YMn3Pd12 [P4/mmm] by DFT-r2SCAN -> bulk elastic modulus 154 GPa
BiCu2O3 [P21/c] by DFT-r2SCAN -> calculated band-gap energy (incl. SOC) 0.00 eV
La2YCoSn [P4/mmm] by DFT-r2SCAN (remark: metallic, and in good metals electrons carry most of the heat) -> bulk-to-shear modulus ratio 1.59, speed of sound (longitudinal) 4.08 km/s, transverse wave speed cT 2.39 km/s, average sound velocity 2.65 km/s, ΘD 259 K, κph,min 0.53 W/m·K
RbGd2CuSe4 [Cmcm], 155Gd Mössbauer spectroscopy by r2SCAN+rVV10 -> Gd IS (vs. SmPd3 source) 0.56 mm/s, Gd quadrupole coupling constant 0.76 mm/s, Vzz(Gd) 1.74 ×10²¹ V/m², electric field gradient asymmetry η at the gadolinium nucleus 0.11